Calculated properties

compound	space group	system	functional	result
η-AuSn4	Ccce	-0.8% uniaxial strain along [001]	r²SCAN	longest distance from Au to its first shell of neighbours 2.897 Å; mean transverse strain 0.257 %
BaPtAu4	Cmmm	-	r²SCAN	longest distance from Au to its first shell of neighbours 3.420 Å